When Ti_Si at the (112)[1-10] symmetric tilt grain boundary in C11b WSi2 (ground-state solute position, one solute per 0.82 nm² of boundary) is calculated with DFT (r2SCAN), the nearest Si neighbor distance of the Ti solute is 2.52 Å, the nearest W neighbor distance of the Ti solute is 2.66 Å, the Ti solute charge from Bader analysis is 1.34 e and the V_Voronoi of the Ti solute is 16.8 Å3.